DFT results

compound, space group, system, theory, cell volume per atom [Å3/atom]
orthorhombic LaPd2Au2Ag, "Imm2, #44", -, PET-MAD-S 1.6 (machine-learned potential), 19.6
PdGa7, Fm-3m, -, HSE06, 16.9
tetragonal SrCuPtGe2, "I-4m2, #119", -, HSE06, 19.4
trigonal Cs2AgRhCl6, "P-3m1, #164", (10-10) plane strained biaxially by -2%, r²SCAN, 28.6
tetragonal WAl, "P4/mmm, #123", -, r²SCAN, 15.3
trigonal CoNiCuAl2, "P3m1, #156", -, r²SCAN, 13.0
monoclinic Cd5ZnSeS3Te2, "Cm, #8", (010) plane strained biaxially by -1%, PET-OMAD-S (machine-learned potential), 27.0
chalcopyrite CuGaTe2, "I-42d, #122", "ε_[100] = +3%, uniaxial", PBEsol, 27.0
tetragonal Ca4BiTeSBr, "I-4m2, #119", -, r2SCAN+SOC, 29.8
monoclinic MgZn3Se2Te2, "Pm, #6", -, HSE06, 26.9
Si3C, Imm2, -1.5% biaxial strain in the (001) plane, CHGNet 0.3.0 (machine-learned potential), 14.3
cubic ZrNiCuAl, "F-43m, #216", (001) plane strained biaxially by +1.5%, rev-vdW-DF2, 14.7
orthorhombic W2V2CN3, "Cmmm, #65", -, r²SCAN, 9.6
rhombohedral SrMnF6, "R-3m, #166", -, r²SCAN, 12.4
orthorhombic SnPb3C2Ge2, "Pmm2, #25", -, SOGGA, 23.5
Ba2SeH2, P-3m1, at 8 GPa, MACE-MPA-0 (machine-learned potential), 23.1
ZnInAsTe, R3m, -, PBEsol, 28.1
trigonal YAgS2, "P3m1, #156", -, PET-OMAD-S (machine-learned potential), 22.3
Ga6AlAs7, I-4m2, -, r²SCAN, 22.8
Zr2AgCu, P4mm, -, r²SCAN, 18.7
cubic ordered Cd0.75Zn0.25O, "P-43m, #215", -, LDA, 14.5
Ni2PdIn, P4/mmm, -, PBEsol, 13.6
hexagonal La2ZnAgGe2, "P-6m2, #187", -, r2SCAN+SOC, 23.8
tetragonal SrAuGe3, "I4mm, #107", -, PBEsol, 21.2